Computed values

nickel bromide (#166) was studied in r²SCAN+U+rVV10, where its mean spins with what they induce (Ni) equals 2 μB. Within r²SCAN+U, gillardite (Cu3Ni(OH)6Cl2) is found to have a mean spins with what they induce (Cu) of 1 μB and a mean spins with what they induce (Ni) of 2 μB. SRO (#11) was studied in r²SCAN, where its mean spins with what they induce (Ru) equals 2 μB. Within r²SCAN, Ag2RhV2S6 (#2) (remark: With all its spins parallel, the crystal lies 96 meV per spin above this order in r2SCAN, which is far more than in the model. So its spins don't follow the model, and none of these values can be relied on) is found to have a mean spins with what they induce (V) of 1.47 μB. Within r²SCAN, Nb2MnNi3 (#194) is found to have a mean spins with what they induce (Mn) of 2.57 μB. CaCoRuO6 (#149) was studied in r²SCAN+U, where its mean spins with what they induce (Ru) equals 1 μB. Within r²SCAN+U+rVV10, Cs2CaMnBr6 (P-3m1) is found to have a mean spins with what they induce (Mn) of 5 μB. Na2Ni(AsO4)(CO3) (P21/m) was studied in r²SCAN+U, where its mean spins with what they induce (Ni) equals 1 μB. Within r²SCAN, VCrPd (P4/nmm) (remark: With all its spins parallel, the crystal lies 98 meV per spin above this order in r2SCAN, which is far less than in the model. So its spins don't follow the model, and none of these values can be relied on) is found to have a mean spins with what they induce (V) of 1.47 μB and a mean spins with what they induce (Cr) of 2.39 μB. TbFe2Ge2 (#139) was studied in r²SCAN, where its mean spins with what they induce (Fe) equals 2.64 μB. Within r²SCAN, Mg6CoVO8 (P4/mmm) is found to have a mean spins with what they induce (Co) of 2.79 μB and a mean spins with what they induce (V) of 2.82 μB. Y2MgMnO6 (#14) was studied in r²SCAN+U, where its mean spins with what they induce (Mn) equals 3 μB. CsRbMnF6 (#216) was studied in r²SCAN+U, where its mean spins with what they induce (Mn) equals 3 μB. Ca2IrN2 (I4/mmm) was studied in r²SCAN, where its mean spins with what they induce (Ir) equals 0.51 μB. Within r²SCAN, ZrTiBi (#129) is found to have a mean spins with what they induce (Ti) of 0.36 μB. Within r²SCAN, Sr2TaVO6 (#87) is found to have a mean spins with what they induce (V) of 1.93 μB. CaCoTeO5 (#15) was studied in r²SCAN+U, where its mean spins with what they induce (Co) equals 3 μB. Within r²SCAN, CuMnIrO6 (#2) is found to have a mean spins with what they induce (Mn) of 2.82 μB and a mean spins with what they induce (Ir) of 2.37 μB. Cr2CoRu (#47) was studied in r²SCAN, where its mean spins with what they induce (Co) equals 2.54 μB. Within r²SCAN, Y2Fe2Al2C (C2/m) is found to have a mean spins with what they induce (Fe) of 2.15 μB. K2CuMnCl5 (#36) was studied in r²SCAN+U+rVV10, where its mean spins with what they induce (Mn) equals 5 μB. Within r²SCAN, Mg6MnCrO8 (#123) is found to have a mean spins with what they induce (Mn) of 4.95 μB and a mean spins with what they induce (Cr) of 4 μB. Within r²SCAN, Zr5Co (#8) is found to have a mean spins with what they induce (Co) of 0.83 μB. KCo(SO4)2 (#2) was studied in r²SCAN+U, where its mean spins with what they induce (Co) equals 4 μB.